Computed values

Crystal & Symmetry & Case & Method & Remark & Result & observed \\
\hline
ordered MoS₀.₅Se₁.₅ & - & free-standing 2D crystal, +0.8% equibiaxial in-plane strain & HSE06@PBE & - & calculated E_g^dir 1.840 eV & - \\
high quartz (SiO₂) & - & uniaxially strained by +0.5% along [0001] & PBE & doubtful & hole effective mass m_h* harmonically averaged over directions 2.769 m_0 & - \\
YScSi2O7 & C2 & +2% uniaxial strain along [100] & PBEsol & - & E(ε) − E(0) 3.220 meV/atom; longitudinal stress in uniaxial tension (+) or compression (−) 4.407 GPa & - \\
rock-salt LaSb & Fm-3m & - & PBEsol & - & ρ 6.444 g/cm^3; average nearest-neighbor distance 3.226 Å; lattice parameter a 6.453 Å; average of the 6 shortest interatomic distances from the Sb site 3.226 Å & a = 6.47 Å (rock-salt) \\